Calculated properties

Compound	Space group	Theory	Remark	Result
In₀.₆₂₅Al₀.₃₇₅As₀.₉₃₇₅P₀.₀₆₂₅/GaSb heterostructure on GaSb(001)	-	HSE06+SOC	-	electron barrier from the first layer into the second 0.415 eV; hole barrier from the first layer into the second -0.655 eV; computed first layer's gap 0.829 eV; computed second layer's gap 0.589 eV
trigonal SrZn₂As₂(0001) with a hexagonal BN(0001) overlayer	-	r²SCAN+rVV10 with HSE06 band edges	-	valence offset (film less substrate) -2.38 eV; conduction offset (film less substrate) 2.05 eV
Fm-3m VN(100) on I4/mmm Ba3In2O6(001)	-	r²SCAN+rVV10	-	shortest distance across 1.88 Å; interface dipole 1.31 eV
fcc Au(111) deposited on tetragonal YPO₄(110)	-	r²SCAN+rVV10	this method failed a lab check: work of separation	work of separation 0.577 J/m²
γ-AgI(110) with a half-Heusler YNiSb(110) overlayer	-	r²SCAN+rVV10 with HSE06 band edges	-	valence offset (film less substrate) 1.40 eV; conduction offset (film less substrate) -0.474 eV
SiC(110) (F-43m) deposited on rhombohedral Bi₂Te₂S(0001), lattice match 2	-	r²SCAN+rVV10	-	work of separation 0.333 J/m²; shortest distance across 2.98 Å; interface dipole 0.503 eV
face-centered cubic Ag(100) on top of defect chalcopyrite ZnAl₂Se₄(001)	-	r²SCAN+rVV10 with HSE06 band edges	this method failed a lab check: a barrier's change between two metals on one substrate	electron barrier 1.62 eV; hole barrier 1.61 eV
AlTb₃	Pm-3m, cubic	DFT (r2SCAN)	-	shear modulus 35 GPa; Young's modulus 86 GPa